Calculated properties

Compound; Case; Functional; Remark; Base-10 logarithm of the unimolecular rate constant from the adsorbed state in s⁻¹ at 400 °C
a-SiO2 (4.1 OH/nm²); "reaction O-H* + WF6 → O-WF5* + HF at a full inhibitor layer of (dimethylamino)trimethylsilane (bound by SiMe3(NMe2) + H* → SiC3H9* + C2H7N; 2.8 per nm²), 1.45 nm² supercell, gas pressure 10 Pa"; transition-state theory on rev-vdW-DF2//r2SCAN+rVV10; "not checked against measurements; one patch of a glass that a learned potential made; the slab has a lower form; with estimated vibrations"; -3.6